Calculated properties

When tetragonal GeNiPt₅Si₂ in No. 119 is calculated with vdW-DF2, the computed energy gap is 0.0 eV.